* cadmium mercury sulfide Cd₅HgS₆ in P3m1, trigonal, +2.25% shear strain between [0001] and [11-20]: Stillinger-Weber (force field) energy relative to the unstrained structure 1.384 meV atom⁻¹, σ_shear 0.799 GPa
* ordered NiSe₀.₅Te₀.₅, 2D sheet, +2.4% uniaxial strain along a shortest lattice vector, other dimensions held: PET-OMAD-S (machine-learned potential) energy relative to the unstrained structure 1.894 meV atom⁻¹, uniaxial stress (tension positive) 0.920 N/m
* magnesium lanthanum oxide MgLa₂O₄ in I4/mmm, tetragonal, -0.8% biaxial strain in the (001) plane: GGA-PBEsol energy relative to the unstrained structure 1.389 meV atom⁻¹, mean biaxial stress (tension positive) -2.098 GPa
* Nb₃AsP₂ in C2, monoclinic, +1.6% biaxial strain in the (100) plane: r²SCAN energy relative to the unstrained structure 8.910 meV atom⁻¹, mean biaxial stress (tension positive) 5.350 GPa
* gallium telluride (GaTe), 2D sheet, +3% uniaxial strain in its plane, at right angles to a shortest lattice vector: PBE+D3(BJ) energy relative to the unstrained structure 5.525 meV atom⁻¹, uniaxial stress (tension positive) 1.625 N/m
* CuAlCr4S8 in F-43m, -1% uniaxial strain along [111]: SevenNet-0 (machine-learned potential) energy relative to the unstrained structure 0.529 meV atom⁻¹, uniaxial stress (tension positive) -0.953 GPa
* tin oxide Sn₅O₆ in P2₁/c, monoclinic, +2% uniaxial strain along [001], other dimensions held: PBE+D3(BJ) energy relative to the unstrained structure 1.780 meV atom⁻¹, uniaxial stress (tension positive) 1.934 GPa
* zinc-blende BP in F-43m, -3% biaxial strain in the (001) plane: MACE-MPA-0 (machine-learned potential) energy relative to the unstrained structure 13.99 meV atom⁻¹, mean biaxial stress (tension positive) -6.692 GPa
* ScSbSeTe₂, 2D sheet, +1% biaxial strain in its plane: SevenNet-0 (machine-learned potential) energy relative to the unstrained structure 1.077 meV atom⁻¹, avg. in-plane σ2D (tension > 0) 0.555 N/m
* indium gallium oxide InGaO₃ in R3c, rhombohedral, +1.5% biaxial strain in the (11-20) plane: PW91 energy relative to the unstrained structure 3.788 meV atom⁻¹, mean biaxial stress (tension positive) 3.374 GPa
* orthorhombic Ca2Si in Pnma, +5.4% shear strain between [100] and [010]: GGA-PBEsol energy relative to the unstrained structure 8.726 meV atom⁻¹, σ_shear 1.946 GPa
* Fe-Co-Mn-Ni compound Fe₃CoMnNi in P4mm, tetragonal, +2.4% shear strain between [001] and [110]: MEAM (force field) energy relative to the unstrained structure 1.574 meV atom⁻¹, σ_shear 1.810 GPa
* zinc metasilicate (ZnSiO₃) in R32, rhombohedral, -3% uniaxial strain along [0001], other dimensions held: MACE-MPA-0 (machine-learned potential) energy relative to the unstrained structure 10.79 meV atom⁻¹, uniaxial stress (tension positive) -12.74 GPa
* CsCl-type MgPd in Pm-3m, cubic, +3% uniaxial strain along [001], other dimensions held: PET-MAD-S 1.6 (machine-learned potential) energy relative to the unstrained structure 4.250 meV atom⁻¹, uniaxial stress (tension positive) 2.836 GPa
* Ge₄Si₃ in R3m, rhombohedral, -3.6% biaxial strain in the (0001) plane: Tersoff (force field) energy relative to the unstrained structure 36.15 meV atom⁻¹, mean biaxial stress (tension positive) -7.845 GPa
* titanium tantalum niobium nitride Ti₂TaNbN₄ in R3m, rhombohedral, +1.6% biaxial strain in the (0001) plane: PET-OMAD-S (machine-learned potential) energy relative to the unstrained structure 5.276 meV atom⁻¹, mean biaxial stress (tension positive) 5.203 GPa
* potassium strontium iron arsenide KSrFe₄As₄ in C2/m, monoclinic, +1% uniaxial strain along [001], other dimensions held: SevenNet-0 (machine-learned potential) energy relative to the unstrained structure 0.675 meV atom⁻¹, uniaxial stress (tension positive) 1.141 GPa
* CdZnC₄N₄S₄ in I-4, tetragonal, +2.4% biaxial strain in the (001) plane, other dimensions held: GGA-PBEsol energy relative to the unstrained structure 1.158 meV atom⁻¹, mean biaxial stress (tension positive) 0.496 GPa
* HfZrTi₂Nb₂N₆ in P3m1, trigonal, -2.4% biaxial strain in the (0001) plane: GGA-PBEsol (remark: doubtful) energy relative to the unstrained structure 19.63 meV atom⁻¹
* ordered Hf₀.₅Zr₀.₅Cl₄ in P2, monoclinic, +1% biaxial strain in the (100) plane: PBE+D3(BJ) energy relative to the unstrained structure -0.132 meV atom⁻¹, mean biaxial stress (tension positive) 0.200 GPa
* La-Pt-In compound LaPt₄In in F-43m, cubic, -1% biaxial strain in the (001) plane: MACE-MPA-0 (machine-learned potential) energy relative to the unstrained structure 2.064 meV atom⁻¹, mean biaxial stress (tension positive) -1.741 GPa
* barium titanium tantalum oxide Ba₂TiTaO₆ in P4/mmm, tetragonal, +2.4% uniaxial strain along [001], other dimensions held: PET-OMat-S (machine-learned potential) energy relative to the unstrained structure 5.525 meV atom⁻¹, uniaxial stress (tension positive) 5.107 GPa
* h-tungsten trioxide in P6/mmm, hexagonal, -3% biaxial strain in the (10-10) plane, other dimensions held: GGA-PBEsol energy relative to the unstrained structure 50.59 meV atom⁻¹, mean biaxial stress (tension positive) -18.29 GPa
* thortveitite-type magnesium pyroarsenate, +2% biaxial strain in the (001) plane, other dimensions held: GGA-PBE energy relative to the unstrained structure 5.864 meV atom⁻¹, mean biaxial stress (tension positive) 3.984 GPa
* CdZnSeS in Pmm2, orthorhombic, -1% biaxial strain in the (001) plane: r²SCAN energy relative to the unstrained structure 0.954 meV atom⁻¹, mean biaxial stress (tension positive) -0.649 GPa
* magnesium cadmium zinc oxide MgCdZnO₃ in P-3m1, trigonal, +1% biaxial strain in the (11-20) plane: GGA-PBEsol energy relative to the unstrained structure 1.549 meV atom⁻¹, mean biaxial stress (tension positive) 2.670 GPa
* SiGe in P3m1, +2% biaxial strain in the (0001) plane: GGA-PBEsol energy relative to the unstrained structure 10.16 meV atom⁻¹, mean biaxial stress (tension positive) 3.676 GPa
* Cu-Sn compound Cu₃Sn in P6₃/mmc, hexagonal, -3% biaxial strain in the (0001) plane, other dimensions held: PET-OMat-S (machine-learned potential) energy relative to the unstrained structure 19.49 meV atom⁻¹, mean biaxial stress (tension positive) -7.939 GPa
* Ti6SeS5 in P-6m2, +1.5% biaxial strain in the (0001) plane, other dimensions held: PET-OMat-S (machine-learned potential) energy relative to the unstrained structure 5.110 meV atom⁻¹, mean biaxial stress (tension positive) 3.425 GPa
* calcium mercury antimonide Ca₂HgSb in Fm-3m, cubic, +1% biaxial strain in the (111) plane: GGA-PBEsol (remark: doubtful) energy relative to the unstrained structure 1.097 meV atom⁻¹
* lead magnesium tin sulfide Pb₃MgSnS₅ in I4mm, tetragonal, +2% biaxial strain in the (100) plane: DFT-LDA energy relative to the unstrained structure 6.227 meV atom⁻¹, mean biaxial stress (tension positive) 2.051 GPa
* Ta3VW2N6 in Pmm2, -1.5% biaxial strain in the (001) plane: r²SCAN (remark: doubtful) energy relative to the unstrained structure 12.61 meV atom⁻¹